Calculated properties

## HfZr6N7 [#139]
optB86b-vdW results
D(E) averaged from about 0.4 eV below to about 0.4 eV above E_F: 0.326 states/eV per atom

## YInSe2S [#8]
PET-MAD-S 1.6+D3(BJ) (machine-learned potential) results
heat of formation: -1.5 eV per atom

## Ag2ZnSiO4 [#7], arsenic-for-silicon substitution, 1 in 4
r2SCAN results
substitutional energy: 5.2 eV

## β1-trinickel silicide, vanadium-for-nickel substitution, 1 in 24
HSE06 results
D(E) averaged from about 0.4 eV below to about 0.4 eV above E_F: 0.202 states/eV per atom
spin polarisation in the vicinity of the Fermi level: 23.99 %
total spin moment per cell: 12.77 μ_B
highest spin moment of any atom: 1.171 μ_B

## MgZr3Ti2 [#123]
SevenNet-l3i5 (machine-learned potential) results
remark: without LO-TO splitting
maximum zone-center phonon frequency (no LO-TO splitting): 236 cm⁻¹

## HfAgZn [P-6m2]
vdW-DF3-opt2 results
remark: doubtful: it includes the strain energy of another functional's geometry
heat of formation: -0.1 eV per atom

## Cd5ZnTe6 [P31m]
MACE-MPA-0 (machine-learned potential) results
mean atomic volume: 36 Å^3/atom

## CoPtZn2 [Fm-3m], (110) surface, 6.2 Å film
HSE03 results
net magnetic moment μ: 0.5 μB per atom

## WMoSTe3 [#6], bromine-for-tellurium substitution (site 3 of 6), 1 in 12
r²SCAN+D3(BJ) results
cell length a: 6.244 Å
b lattice parameter: 3.382 Å
lattice parameter c: 13.68 Å
average distance from the dopant site to its 3 nearest neighbors: 2.573 Å
lattice volume change on a per-atom basis: -0.816 %

## YSc2PtGa3Ge2 [#38], (010) face, 11.9 Å film
r2SCAN results
surface energy γ: 0.9 J/m²

## Pd2Ag7 [#162], indium-for-silver substitution (next to 10 Ag and 2 Pd), 1 in 21
r2SCAN results
remark: doubtful
D(E) averaged from about 0.4 eV below to about 0.4 eV above E_F: 0.367 states/eV per atom

## SrMgPdGe2 [I-4m2], (100) surface, 8.6 Å film
optB86b-vdW results
remark: doubtful: it includes the strain energy of another functional's geometry
surface energy γ: 1.1 J/m²

## SrPt4Sb4P2 [#9]
TASK results
calculated energy gap: 0.4 eV

## RhAg2F8 [#12]
SevenNet-0 (machine-learned potential) results
remark: without LO-TO splitting
maximum zone-center phonon frequency (no LO-TO splitting): 571 cm⁻¹

## FeRh2Ge, (100) surface slab, about 8 Å thick (on the ordered crystal's own axes), with Co for the outermost Fe
r2SCAN results
vacuum work function: 4.7 eV

## CrFeCo2 [#123], neutral iron vacancy defect, 32-atom cell, from the pure elements
PBEsol results
remark: doubtful
formation energy E_f: 2.5 eV